First-principles data

r2SCAN+rVV10 run on Tl5CeSe4 (space group No. 12) finished: density of states at the Fermi energy = 0.24 per eV per atom
r²SCAN run on AgMn2Se4 (space group No. 10) finished: density of states at the Fermi energy = 0.31 per eV per atom
r²SCAN run on Sr2ScPt4Al3 (space group P-4m2) finished: density of states at the Fermi energy = 0.49 per eV per atom
r²SCAN run on SiB6 (space group R-3m) finished: density of states at the Fermi energy = 0.22 per eV per atom
r2SCAN+rVV10 run on La2Pt2Bi (space group No. 127) finished: density of states at the Fermi energy = 0.51 per eV per atom
r²SCAN run on K3Tl3RuO8 (space group No. 12) finished: density of states at the Fermi energy = 0.11 per eV per atom
r²SCAN run on CaNi5Cu7 (space group Imm2) finished: density of states at the Fermi energy = 0.54 per eV per atom
r²SCAN run on HfZr (space group C2/m) finished: density of states at the Fermi energy = 0.70 per eV per atom
r2SCAN+rVV10 run on Ba3Te2 (space group No. 166) finished: density of states at the Fermi energy = 0.37 per eV per atom
r2SCAN+rVV10 run on K2MnCr2Te6 (space group No. 12) finished: density of states at the Fermi energy = 0.21 per eV per atom
r²SCAN run on MoNi6Rh (space group No. 69) finished: density of states at the Fermi energy = 0.90 per eV per atom
r²SCAN run on Ca2IrGa2 (space group No. 15) finished: density of states at the Fermi energy = 0.62 per eV per atom
r2SCAN+rVV10 run on La6SbAs3Te2 (space group No. 12) finished: density of states at the Fermi energy = 0.37 per eV per atom
r²SCAN run on Ta4Fe4Si7 (space group I4/mmm) finished: density of states at the Fermi energy = 0.45 per eV per atom
r²SCAN run on Hf4PdC2 (space group No. 63) finished: density of states at the Fermi energy = 0.42 per eV per atom
r²SCAN run on SrPdCuGa (space group No. 160) finished: density of states at the Fermi energy = 0.45 per eV per atom